Calculations on O-vacancy defect in low-density a-InGaZnO4 (4.75 g cm⁻³) (mean over samples) with DD-PBE0 (remark: a learned potential made the glass; not checked against measurements) yield a transition level below conduction band (+2/0, between each charge's most stable site) of 0.78 eV. With r2SCAN+rVV10, we obtain for a tetragonal BaTiO3(001) film (space group P4mm) between two short-circuited SrO-terminated SrRuO3(001) electrodes (17 cation planes thick, ending in TiO2, cubic perovskite SrRuO3 strained to fit the film, abrupt single-domain model, with Hf in place of all the outermost cations at its top interface, polarized toward the top interface, at the interface that the polarization points away from) (remark: not checked against measurements) an areal density of contacts from the film's Ti to the electrode's Sr of 25.4 per nm², a shortest length of contacts from the film's Ti to the electrode's Sr of 3.40 Å, a mean length of contacts from the film's Ti to the electrode's Sr of 3.40 Å, an areal density of contacts from the film's Ba to the electrode's Sr of 6.4 per nm², a shortest length of contacts from the film's Ba to the electrode's Sr of 3.90 Å and a mean length of contacts from the film's Ba to the electrode's Sr of 3.90 Å. With PBEsol on HSE06 geometries, we obtain for a N(i)-O(i) pair in diamond cubic elemental silicon (charge 0, spin 1/2, about Cs symmetry, nucleus: Si with 1 O at 1.64 Å, 1 N at 1.74 Å and 2 Si at 2.32 to 2.33 Å, 2.94 Å from the atom with the most spin) (remark: this charge is never the stable one) a net spin on the atom (in its Voronoi cell) of 0.012 electrons. With transition-state theory on rev-vdW-DF2//r2SCAN+rVV10, we obtain for the reaction Ru(EtCp)2 → C14H17Ru* + H* (by C-H scission; Ru(EtCp)2 = bis(ethylcyclopentadienyl)ruthenium) at a full inhibitor layer of 1,3-dimethylimidazol-2-ylidene (bound by IMe → C5H7N2* + ½ H2; 3.4 per nm²), less one molecule per cell, on clean Cu(111) surface (in-plane cell area 1.48 nm², pressure of the gas 10 Pa) (remark: not checked against measurements; an unconfirmed saddle; with estimated vibrations) a Arrhenius activation energy of the reaction from the adsorbed state (250 °C) of 1.60 eV, a log10 of the rate constant of the reaction from the adsorbed state in s⁻¹ (250 °C) of -1.5, a log10 of the reverse rate constant in s⁻¹ (250 °C) of 6.4 and a log10 of the reaction probability per collision (250 °C) of -13.8. Calculations on CHCHCH(ads) on HfN(100) with Hf/N termination with RPBE//rev-vdW-DF2 (remark: the same calculation in rev-vdW-DF2 missed its lab check; the program warned about an electronic state) yield a formation energy (against CH4(g) and H2(g)) of 4.08 eV. With transition-state theory on rev-vdW-DF2//r2SCAN+rVV10, we obtain for the reaction O-SiCl3* + H2O → O-SiCl2(OH)* + HCl (co-reactant's ligand exchange; following O-H* + SiCl4 → O-SiCl3* + HCl; the grafted Si is bonded to one O of the surface) on OH-terminated amorphous SiO2 (4.1 OH/nm²) (lateral cell area of 1.45 nm²) (remark: r2SCAN+rVV10 missed its lab check on barriers; a higher saddle may lie on the way; one patch of a glass that a learned potential made) a log10 of the rate of crossing the barrier in s⁻¹ (from the gas at 1 Torr, per free site, 100 °C) of -2.7, a log10 of the rate of crossing the barrier in s⁻¹ (from the gas at 1 Torr, per free site, 200 °C) of -2.0, a log10 of the rate of crossing the barrier in s⁻¹ (from the gas at 1 Torr, per free site, 300 °C) of -1.5, a log10 of the rate of crossing the barrier in s⁻¹ (from the gas at 1 Torr, per free site, 400 °C) of -1.2, a log10 of the rate constant of crossing the barrier in s⁻¹ (from the adsorbed state, 100 °C) of 0.9 and a log10 of the rate constant of crossing the barrier in s⁻¹ (from the adsorbed state, 200 °C) of 2.9. Calculations on C on O's site next to F on O's site in monoclinic HfO2 (P21/c) (in its lowest form at each charge) with DD-r2SCAN (remark: the pair may not be bound; not checked against measurements) yield a relaxation volume (charge +4, Fermi level at the valence band top) of -1.6 Å³ and a relaxation volume (charge +4, Fermi level at the conduction band bottom) of 3.4 Å³. With scalar-relativistic ωB97M-V, we obtain for the C + Se system (two neutral atoms in free space) (lowest-lying state found, measured from the free-atom dissociation limit) (remark: not checked against measurements) an interaction energy (0.9 Å apart) of 56.53 eV, an interaction energy (1 Å apart) of 31.63 eV, an interaction energy (1.1 Å apart) of 15.66 eV, an interaction energy (1.2 Å apart) of 5.755 eV, an interaction energy (1.3 Å apart) of -0.167 eV and an interaction energy (1.4 Å apart) of -3.519 eV. With r2SCAN, we obtain for crystalline Si3Ge (P-4m2) with 3.8×10²⁰ cm⁻³ of In impurities at 1.04% Si-site occupancy (ordered alloy, periodic array of neutral dopants, site beside 2 Si and 2 Ge, at the undoped r2SCAN lattice, site symmetry mm2) (remark: the same calculation in HSE06 missed its lab check; another form is close in energy, and other methods may prefer it) a change from spin-orbit coupling in the optical effective mass (undoped host with as many holes in rigid bands) of 8 %. With RPBE//rev-vdW-DF2, we obtain for the reaction Co(CH3C(O)CHC(CH2)O)(acac)2* → Co(acac)2* + CH3C(O)CHC(CH2)O* on Si-terminated CoSi2(111) (acac: acetylacetonate) (remark: this method puts whole depositions too far uphill) a reaction energy (each species adsorbed separately) of -0.74 eV. With r2SCAN+rVV10, we obtain for Cu on Cd's site in zinc-blende CdTe (F-43m) a Bader charge of the Cu atom (defect charge -1) of 0.24 e. Calculations on a free-standing (100) film of 6 cation layers cut from antipolar orthorhombic (Pbca) ZrO2 (indexed on a 10.1 × 5.3 × 5.1 Å cell, at -3% biaxial strain, bare) with r2SCAN+rVV10 (remark: not checked against measurements; the k-mesh can miss a band edge) yield an ionisation energy (mean of both faces) of 7.67 eV, an electron affinity (mean of both faces) of 3.74 eV and a calculated band gap (counting any surface states) of 3.9 eV. Calculations on an O atom (bonded to 1 In, 1 Ga and 2 Zn; 3.13 Å from the defect) at an O vacancy (charge +2; the missing O was bonded to 1 In, 1 Ga and 1 Zn; nearest metals Ga at 2.3 Å, Zn at 2.4 Å, In at 2.5 Å, Ga at 2.7 Å and Zn at 3.2 Å) in a-In–Ga–Zn–O with cation ratio In:Ga:Zn = 1:3:6 with HSE06 on r2SCAN geometries (remark: such values missed their lab check; a learned potential made the glass) yield a quadrupole coupling C_Q of ¹⁷O of -3.69 MHz. With ωB97M-V without VV10//ωB97X-D3(BJ), we obtain for gaseous Ru(C2Me2)(CO)3 (name: (2-butyne)tricarbonylruthenium) a dipole moment of 2.54 D. Calculations on gaseous ZnH(OtBu) (name: (tert-butoxo)hydridozinc) with binary-encounter-Bethe (BEB) theory on Hartree-Fock orbitals with an ωB97M-V threshold (remark: not checked against measurements) yield an electron-impact ionization rate coefficient (Maxwellian electrons, kT = 2 eV) of 2.6e-16 m³/s, an electron-impact ionization rate coefficient (Maxwellian electrons, kT = 3 eV) of 2.3e-15 m³/s, an electron-impact ionization rate coefficient (Maxwellian electrons, kT = 5 eV) of 1.7e-14 m³/s and an electron-impact ionization rate coefficient (Maxwellian electrons, kT = 10 eV) of 9.4e-14 m³/s. With RPBE ΔSCF on r2SCAN+rVV10 geometries, we obtain for a C atom (bonded to 3 H and C) of intact adsorbed HexSH on Ru(0001) with one hcp-bound O atom per four top-layer Ru atoms (2×2 periodicity) (surface coverage 0.99 nm⁻²) (remark: its lab check passed, but had no case like this) a core-level C 1s binding energy (from the Fermi level, calibrated to one measured line) of 284.21 eV. Calculations on O* on EtCp-precovered Ir(111) (1.2 EtCp/nm²) (lateral cell area: 1.61 nm²) with RPBE//rev-vdW-DF2 (remark: the same calculation in rev-vdW-DF2 missed its lab check on clean surfaces; the clean surface's cell may differ in width) yield a change in adsorption energy from the clean surface (positive if weaker) of 0.05 eV. Calculations on Ni(NO) adsorbed on Al/Ni-terminated NiAl(110) with optB88-vdW//rev-vdW-DF2 (remark: the same calculation in rev-vdW-DF2 missed its lab check) yield a formation energy (against Ni(s), NH3(g), H2O(g) and H2(g)) of 2.77 eV. With binary-encounter-Bethe (BEB) theory on Hartree-Fock orbitals with an ωB97M-V threshold, we obtain for gaseous IrMe(CO)3 (name: tricarbonyl(methyl)iridium) (remark: not checked against measurements; Hartree-Fock's electronic state may differ from DFT's) a peak total electron-impact ionization cross section of 16.3 Å² and an electron energy at the peak of the ionization cross section of 85 eV. Calculations on the Mg(C) defect in cubic diamond (carbon) (charge -1, spin 1/2, about C3v symmetry, nucleus: C with 4 C at 1.52 to 1.55 Å, 2.29 Å from the atom with the most spin, mean of 3 alike) with DD-PBE0 on HSE06 geometries yield an isotropic ¹³C hyperfine coupling a of 32.9 MHz, an axial ¹³C hyperfine coupling b (A∥ = a + 2b) of 5.49 MHz and a net spin on the atom (in its Voronoi cell) of 0.042 electrons. Calculations on the H(i) defect in α-aluminium oxide (total magnetization (μB): 0 for q = +1, 1 for q = 0) with DD-r2SCAN (remark: one charge is never the lowest (negative U); such values missed their lab check) yield a vertical photoionization energy (electron release from charge 0) of 7.61 eV and a vertical emission energy if radiative (hole capture at charge 0) of 2.54 eV. With HSE06 (partly with r2SCAN force constants) + T-matrix and Boltzmann transport, we obtain for the Pd(In) defect in bixbyite indium sesquioxide (In site with S6 symmetry, charge state +1, free-carrier scattering neglected) (remark: the same calculation in r2SCAN missed its lab check on dopants that give free carriers; the defect's scattering is probably a little low) a threshold defect concentration (lowering the lattice thermal conductivity at 300 K by 10%) of 2.5e+20 cm⁻³. Calculations on interstitial H in amorphous In-Zn-O with an In/Zn atomic ratio of 5/1 (q = +1, O–H group with O–In = 2.24, 2.37, 2.46 Å and H···O = 2.45 Å to the next O) with r2SCAN (remark: a learned potential made the glass; this method's wavenumbers just missed their lab check) yield a harmonic O-H stretch wavenumber of 3660 cm-1, a O-H bond length of 0.971 Å and a Bader charge of H of 0.57 e. With r2SCAN with half a core hole, we obtain for an O atom (neighbours Ga at 1.91 Å (which has 5 O), Zn at 1.94 Å (4 O), Zn at 2.07 Å (4 O), Zn at 2.22 Å (4 O); 3.93 Å from the defect) at an O vacancy (charge 0; the missing O was bonded to 3 In and 1 Ga; nearest metals Ga at 1.7 Å, In at 2.2 Å, In at 2.5 Å, In at 2.6 Å and Zn at 3.1 Å) in a-In–Ga–Zn–O with cation ratio In:Ga:Zn = 1:3:2 (broadening width 1 eV, energies corrected to reproduce the experimental peak in ZnO) (remark: not checked against measurements; a learned potential made the glass) a peak cross-section of the O K-edge absorption (1st of 3 peaks) of 1.69 Mb, a peak cross-section of the O K-edge absorption (2nd of 3 peaks) of 0.53 Mb and a peak cross-section of the O K-edge absorption (3rd of 3 peaks) of 0.53 Mb.